Computed values

[r2SCAN meta-GGA] Mg3Y3Au2Ag (P-62m): compression modulus = 72 GPa
[DFT (PBEsol)] SrTeO4 (P2/c, #13), (010) face, 12.1 Å thick: ionisation energy = 5.73 eV
[EAM (force field)] WAg (Cmme, #67), (001) face, 9.3 Å thick: specific surface energy = 0.66 J m-2
[r2SCAN meta-GGA] CaCuO2 (Cmcm, #63), neutral Cu-site vacancy, 32-atom supercell, elemental reference states (remark: doubtful): E_f = 1.04 eV
[DFT (PBEsol)] La3GeS2 (P-3m1, #164), (11-20) face, 6.4 Å thick: N(E) within ~0.2 eV of EF = 0.923 states/eV per atom
[r²SCAN+D3(BJ)] In4Ga4SSe7 (Cm), Cd substituting for Ga (site 1 of 4), 1 in 8: substitutional energy = 0.84 eV
[DFT-LDA] NiBiSe, (001) film, about 9 Å thick, with As for the outermost Bi: vacuum work function = 4.83 eV
[HISS] GdLuO3 (Pnma, #62), (001) face, 11.2 Å thick: maximum site-projected spin moment = 6.933 μB
[BEEF-vdW] ZrZnInAl (Pmmm), Ag substituting for In, 1 in 8 (remark: doubtful: it includes the strain energy of another functional's geometry): substitutional energy = -0.18 eV
[HSE06 hybrid DFT] KNa2Ag3P2 (R-3m, #166), neutral Na-site vacancy, 32-atom supercell, elemental reference states (remark: doubtful: it includes the strain energy of another functional's geometry): E_f = 2.04 eV
[SevenNet-l3i5 (machine-learned potential)] CuSnSb (P3m1, #156): cell volume per atom = 25.0 Å³ per atom
[MACE-MPA-0 (machine-learned potential)] Rh3Ni7 (C2/m, #12): compression modulus = 213 GPa
[DFT (PBEsol)] Co2Sb2TeS (P21): enthalpy of mixing ΔH_mix from the P21/c end members CoSbS and CoSbTe = 67.35 meV per atom
[r2SCAN meta-GGA] HfZrTa2Si2 (I4mm, #107), (100) face, 7.6 Å thick: nearest-neighbor distance averaged over all atoms = 2.708 angstrom, height difference between the highest and lowest nuclei in the film = 6.050 angstrom, shortest interatomic contact = 2.676 angstrom
[HSE06 hybrid DFT] VAgAl2 (P4/mmm, #123), (110) face, 7.8 Å thick: vacuum work function = 4.41 eV
[DFT (PBEsol)] YBiO4 (C2/c, #15): E_f = -2.09 eV atom⁻¹